First-principles data

r2SCAN+U gives Ca2Cu(PO4)2 in P-1 a bulk modulus of 75 GPa. DFT-PBEsol predicts that Sc4CP2 in Pbam has a bulk modulus of 109 GPa.